Calculated properties

pristine Ir(111), ordered monolayer of the carboxylic acid C13H23F3O2 (R-COOH → RCOO* + ½ H2, R = 12,12,12-trifluorododecyl), packing density 3.14 molecules/nm², 1 per supercell by rev-vdW-DF2 => number of gauche dihedrals in the tail chains 0 per cell, mean number of surface anchoring bonds 2 per molecule, average O(molecule)–Ir(surface) bond distance 2.10 Å
amorphous In-Zn oxide (In:Zn = 2:1), O atom (bonded to 4 In; 3.53 Å from the defect) (the higher in shift of 2 such) at interstitial H (charge +1; as a hydroxyl; nearest metals In at 2.6 Å, In at 2.7 Å, In at 2.8 Å, In at 2.9 Å and In at 3.0 Å) by DFT (r2SCAN) (remark: not checked against measurements; a learned potential made the glass; without the cell's charged background, about 0.2 eV higher per unit of positive charge; with the core hole its sign may differ) => initial-state O 1s core-level shift (CLS) from the mean O binding energy in the defect-free film 0.40 eV, initial-state O 1s core-level binding energy shift relative to the same atom in the defect-free structure 0.16 eV
parallel bilayer of Bi2SeTe2 sliding from AbCaB CaBcA to AbCaB AbCaB stacking, bottom-up stacking notation, uppercase anions by rev-vdW-DF2 (remark: not checked against measurements; sensitive to the choice of valence shells) => interlayer binding energy (in AbCaB CaBcA stacking) 20.61 meV/Å², sliding barrier (out of AbCaB CaBcA stacking) 48.24 meV per unit cell, sliding barrier per area (out of AbCaB CaBcA stacking) 3.020 meV/Å², sliding barrier (out of AbCaB AbCaB stacking) 14.91 meV per unit cell, peak interlayer shear stress (out of AbCaB CaBcA stacking) 577 MPa
3C-SiC (F-43m), Mg on Si's site, net spin 3 μB at charge +1 and 2 μB at charge 0 by hybrid DFT (HSE06) (remark: such values missed their lab check) => 0 K emission peak width (FWHM) for capture of a CBM electron by the +1 charge state 0.38 eV
H-loss step SiH3Br* → SiH2Br* + H* on the ScSi(010) slab (Sc/Si-terminated, bulk cell edges c < a < b) by harmonic transition-state theory on r²SCAN+rVV10//rev-vdW-DF2 (remark: the same calculation in rev-vdW-DF2 missed its lab check on barriers; a bond is so stretched that an adsorbate may be little more than its pieces; it probably has a faster way to split; no saddle was found on the path) => log10 of the backward rate constant in site⁻¹ s⁻¹ at 300 °C and unit coverages 6.7
PtSSe-GaS heterobilayer in AbbA BcA stacking with PtSSe uppermost, its Se atoms at the interface, Pt in the middle and S outermost, bottom-up stacking notation, uppercase anions, strained into a commensurate 1×1 cell by r²SCAN+rVV10 (remark: not checked against measurements) => van der Waals gap (distance between facing atomic planes) 3.220 Å, Δφ (electrostatic potential in vacuum, above minus below) -864.1 mV, interlayer shear phonon frequency with the layers treated as rigid 14.6 cm-1, interlayer breathing mode of rigid layers 26.5 cm-1, net electron gain of the top layer from the bottom layer 3.62 ×10¹² cm⁻²
amorphous In-Ga-Zn-O (In:Ga:Zn = 1:1:2), O atom (bonded to 1 In and 2 Zn at 1.91 to 2.06 Å), defect-free, melt-quenched sample 7 by DFT (r2SCAN) (remark: such values missed their lab check; a learned potential made the glass) => ¹⁷O quadrupolar coupling constant C_Q 5.11 MHz, quadrupolar asymmetry parameter η_Q 0.17
amorphous In-Ga-Zn-O (In:Ga:Zn = 3:1:1), H atom (of a hydroxyl; nearest O at 1.015 and 1.59 Å; its O has Ga at 1.93 Å (which has 4 O), Zn at 2.08 Å (5 O), In at 2.22 Å (6 O)) at interstitial H (charge -1; as a hydroxyl; nearest metals Ga at 2.4 Å, Zn at 2.5 Å, In at 2.6 Å, In at 2.8 Å and In at 2.9 Å) by LAK on r²SCAN geometries (remark: such values missed their lab check, which had only other elements; a learned potential made the glass; it may ionize in a larger cell; metals trap two of the electrons, and in HSE06 such forms are almost never as stable as charge +1; includes a lasting rearrangement of the glass) => ²H NMR quadrupolar coupling parameter C_Q 0.156 MHz, quadrupolar asymmetry parameter η_Q 0.08
amorphous In-Ga oxide (In:Ga = 3:1), O atom (neighbours In at 2.13 Å (which has 6 O), In at 2.17 Å (5 O), In at 2.19 Å (5 O), In at 2.27 Å (6 O); 3.29 Å from the defect) at an O vacancy with one H 3.2 Å away (charge 0; as H on metal; the missing O was bonded to 4 In; the metals nearest to the vacant site are In at 1.9 Å, In at 2.0 Å, In at 2.4 Å, In at 3.8 Å and In at 3.8 Å) by HSE06 on r²SCAN geometries (remark: not checked against measurements; a learned potential made the glass; it may ionize in a larger cell; this form is never the stable one in HSE06) => ¹⁷O a_iso -55.1 MHz, principal ¹⁷O HFCC (smallest in magnitude) -47.7 MHz, ¹⁷O hyperfine coupling A_yy (intermediate-magnitude principal value) -47.9 MHz, principal value of A(¹⁷O) with the largest magnitude -69.8 MHz
an interstitial N2 molecule in amorphous In-Ga-Zn oxide (In:Ga:Zn = 2:1:1), mean over sites beside voids by r²SCAN + transition-state theory (remark: a learned potential made the glass; not checked against measurements; a lower hop is often missed; one hop doesn't show how mobile it is) => log10 of the lowest-barrier hop rate per second for N2 migration, charge 0, at 100 °C -13.2, log10 of the lowest-barrier hop rate per second for N2 migration, charge 0, at 250 °C -6.0, log10 of the lowest-barrier hop rate per second for N2 migration, charge 0, at 400 °C -2.0
MgZn7Se8 (F-43m), Sr on Mg's site, an ordered alloy by DFT (r2SCAN) => Q_Bader(Sr), q = 0 1.48 e
adsorbed Al(CH3)3 on the aluminum-terminated (110) surface of Al3Ti already bearing 3.6 N(CH3)2 per square nanometer, in-plane cell area 1.4 nm² by optB88-vdW//rev-vdW-DF2 (remark: the same calculation in rev-vdW-DF2 missed its lab check on clean surfaces; an adsorbed state may be short-lived; it may split as it lands) => adsorption energy E_ads (negative = bound) -0.68 eV
ZnEt2 adsorbed on GaAs(110), with one OH on each top Ga and one H on each top As, associative (non-dissociative) adsorption at 0.74 nm⁻² by ωB97M-V//r²SCAN+rVV10 (remark: not checked against measurements; the surface is metastable, as it has a lower form) => adsorption energy (negative if bound) -0.88 eV
bare monoclinic HfO2(-111), band of the antisymmetric Si-C stretch of CH3 bonded to Si (mixed with the rock of CH3 bonded to Si; skeletal bend at Si bonded to two C, N and O; one mode per cell) at the reacting site after the step SiMe2(NMe2)2 → SiMe2(NMe2)* + NMe2*, 1.3 nm² cell by DFT (PBEsol) (remark: not checked against measurements; the product may have lower forms) => out-of-plane IR intensity per cell 0.7 km/mol
h-boron nitride, complex of a substitutional silicon impurity at the boron site and a substitutional carbon impurity at the nitrogen site, at the measured lattice, charge +1, spin 1/2, about Cs symmetry, nucleus: B with 3 N at 1.44 to 1.46 Å, 2.79 Å from the atom with the most spin by hybrid DFT (HSE06) => ¹¹B quadrupolar coupling constant C_Q 3.76 MHz, electric field gradient asymmetry parameter 0.04, integrated spin magnetization in the atom's Voronoi volume 0.008 electrons, local p-channel spin population (PAW-sphere projection) 0.005 electrons
ceria (CeO2) (Fm-3m), vanadium (V, which isn't a vacancy) on Ce's site by r²SCAN with HSE06 band edges (remark: such peaks were too low in GaN; this method missed its lab check on levels) => photoluminescence peak energy for radiative recombination of a conduction-band electron with the defect in charge state +2 2.40 eV
single Mn adatom at a square-microfacet (A-type) step on the Au(111) surface by transition-state theory on RPBE with r²SCAN+rVV10's prefactor (remark: the same calculation in r2SCAN+rVV10 missed its lab check on barriers; only a scale, as the barrier is under 3 kT) => on-terrace surface-diffusion hopping rate per path at 250 °C 1.7e+11 s⁻¹, on-terrace surface-diffusion hopping rate per path at 400 °C 2.8e+11 s⁻¹
missing nitrogen atom near the interface of Al0.5Ga0.5N coherently grown on GaN(0001), 1.6 Å into the GaN from interface 1, the Ga face, (0001), of GaN against Al0.5Ga0.5N, total charge +2, reaction: H in the N vacancy → the vacancy + H on a nearby anion by r²SCAN + harmonic transition-state theory (remark: one path at one site in one model; only H's modes are counted; no tunnelling; not checked against measurements) => hydrogen-to-deuterium isotope effect on the forward reaction rate at 125 °C 1.1, hydrogen-to-deuterium isotope effect on the forward reaction rate at 400 °C 1.3, reverse H/D kinetic isotope effect at 125 °C 4.0, reverse H/D kinetic isotope effect at 400 °C 2.4
Ru (P63/mmc), Cu-B pair (Cu on Ru's site and interstitial B), 96-site supercell, 4.49 Å apart, sharing 1 host neighbour, B beside 6 Ru by RPBE on rescaled r²SCAN geometries (remark: not checked against measurements) => E_b (positive if bound) 0.035 eV
clean InAs(001)-β2(2×4), reaction H2O(g) → OH* + H* (dissociative adsorption) at the two atoms of one dimer (bare As and bare As), the dimer is a top one, 2.96 nm² cell by transition-state theory on HSE06-D3(BJ)//r²SCAN+rVV10 (remark: r2SCAN+rVV10 missed its lab check on barriers; a higher saddle may lie on the way) => log10 r (r in s⁻¹ per free site), from the gas phase at 1 Torr and 400 °C -11.9, log10 r (r in s⁻¹ per free site), from the gas phase at 1 Torr and 550 °C -9.1, log10 r (r in s⁻¹ per free site), from the gas phase at 1 Torr and 700 °C -7.1
one extra Y atom in amorphous SiC:H containing 42% H, q = +1, midgap Fermi level, mean over the most stable site in each supercell by DD-PBE0 on r²SCAN geometries (remark: not checked against measurements; the glass is a bond-switching model) => solution energy relative to a free yttrium atom -3.44 eV
PdSi (palladium monosilicide) (Pnma), freestanding 1.21-nm-thick (010)-oriented thin film, 7-layer slab at 300 K, current in the [100] direction by PBEsol + non-self-consistent spin-orbit coupling on rescaled r²SCAN geometries (remark: not checked against measurements) => ballistic conductance per unit width G/W 8.73 G₀/nm, Sharvin conductance per unit cross section G_Sh/A 0.563 ×10¹⁵ S/m², (G_bal/A)/(G_bal/A)_bulk 0.937, electrical conductivity normalized to the bulk value for the same constant relaxation time 0.612
reaction NiCp(NO)* → Ni(Cp)* + NO* on Ni/Si-terminated NiSi(111) precovered with 2.6 Si per nm², in-plane cell area 1.16 nm² by rev-vdW-DF2 (remark: this method missed its lab check on clean surfaces' barriers) => E_TS relative to the gas-phase reactant -1.65 eV, ΔΔE_TS (covered − clean, each vs. gas phase) 0.85 eV
short-circuited RuO2(100)/Hf0.5Zr0.5O2(001)/RuO2(100) capacitor with a polar Pca2_1 film and O-terminated electrodes, 8 cation planes thick, ordered alloy, rutile RuO2 strained to fit the film, abrupt single-domain model, polarization counted from cubic fluorite, with 1/2 H added for each outermost cation at its top interface, polarized away from the top interface by RPBE on r²SCAN+rVV10 geometries (remark: the same calculation in HSE06 missed its lab check; sensitive to spin) => electron SBH at the interface on the tail side of the polarization vector 2.78 eV, n-type SBH (polarization into the interface) 1.77 eV, Schottky barrier for holes Φ_Bp (P away from the contact) 1.36 eV, hole barrier Φ_h at the interface with positive bound polarization charge 2.37 eV